Simulation summary

Compound  Space group  Case  Theory  Remark  net spin moment [μB per atom]
Ta3FeCo7Sn  No. 160  -  SCAN+rVV10  -  0.85
MnFe3PtNi3  No. 8  +1.2% shear strain between [010] and [001]  r2SCAN  not the ground state  1.91
PuNTe  No. 129  +3% biaxial strain in the (001) plane, other dimensions held  LDA  -  1.17
V2FePt5  No. 65  -  PBEsol  doubtful  0.20